First-principles data

Sr8RuRh3 (space group Pm-3m) was studied in r2SCAN meta-GGA, where its formation energy equals 0.05 eV atom⁻¹.
Within HSE06 hybrid DFT, TlKH2Br4 (space group I422, No. 97) is found to have a formation energy of -0.89 eV atom⁻¹.
Within rVV10, CaPb2Br5Cl (space group Cm) is found to have a formation energy of -1.61 eV atom⁻¹.
Within PET-OMAD-S+D3(BJ) (machine-learned potential), Al2LiNaTe4 (space group I-4, No. 82) is found to have a formation energy of -0.55 eV atom⁻¹.
Within PET-MAD-S 1.6 (machine-learned potential), SnPb5Te6 (space group C2/m, No. 12) is found to have a formation energy of -0.48 eV atom⁻¹.
Within r²SCAN+rVV10, Pb7ZnTe8 (space group Pmmm) (remark: doubtful: it includes the strain energy of another functional's geometry) is found to have a formation energy of -0.43 eV atom⁻¹.
Ga3PdSr (space group I4mm, No. 107) was studied in r²SCAN-L, where its formation energy equals -0.59 eV atom⁻¹.
Within HSE06 hybrid DFT, SnO2 (stannic oxide) (space group P6322, No. 182) is found to have a formation energy of -1.29 eV atom⁻¹. In the lab, SnO2 (P42/mnm) shows a formation enthalpy of -579 kJ/mol (298 K).
CaCN2 (calcium carbodiimide) (space group R-3m, No. 166) was studied in MS2, where its formation energy equals -0.90 eV atom⁻¹. When it is measured, the formation enthalpy is -85 kcal/mol (298 K).
Within HSE06 hybrid DFT, Al2Cu3Ta (space group P4/mmm, No. 123) (remark: doubtful: it includes the strain energy of another functional's geometry) is found to have a formation energy of -0.15 eV atom⁻¹.
BaBe2P2 (space group I4/mmm) was studied in SCAN, where its formation energy equals -0.87 eV atom⁻¹.
Within r2SCAN meta-GGA, Hf2BaAs2 (space group I4/mmm, No. 139) is found to have a formation energy of -0.98 eV atom⁻¹.
Within HSE06 hybrid DFT, PtTa (space group P4/mmm, No. 123) is found to have a formation energy of -0.76 eV atom⁻¹.
Within r2SCAN meta-GGA, Zr2Au3 (space group P4/nmm) is found to have a formation energy of -0.64 eV atom⁻¹.
Al2GaP3Ge3S3 (space group P31m) was studied in r²SCAN+D3(BJ), where its formation energy equals -0.52 eV atom⁻¹.
Within r2SCAN meta-GGA, Tl2SCl4IBr (space group I4mm) is found to have a formation energy of -0.61 eV atom⁻¹.
Within AM05, ZnMg3Na2K2P4 (space group Fmm2, No. 42) is found to have a formation energy of -0.53 eV atom⁻¹.
PtWZr6 (space group I4/mmm, No. 139) was studied in MACE-MPA-0 (machine-learned potential), where its formation energy equals -0.21 eV atom⁻¹.
Within DFT-LDA, BiZn2Sr2SbF2 (space group P4mm, No. 99) (remark: doubtful: it includes the strain energy of another functional's geometry) is found to have a formation energy of -1.81 eV atom⁻¹.
SnZnPb2Se4 (space group P2/m, No. 10) was studied in HSE06 hybrid DFT, where its formation energy equals -0.48 eV atom⁻¹.
Within PET-OMat-S (machine-learned potential), Nb3TaC2N2 (space group P-6m2, No. 187) is found to have a formation energy of -0.80 eV atom⁻¹.
LuHOSe (space group P21/m) was studied in r2SCAN meta-GGA, where its formation energy equals -2.12 eV atom⁻¹.
SnLi2I6 (space group R-3, No. 148) was studied in DFT-LDA, where its formation energy equals -1.22 eV atom⁻¹.
Within DFT (PBEsol), Mg2NiRh (space group P4/mmm, No. 123) is found to have a formation energy of -0.28 eV atom⁻¹.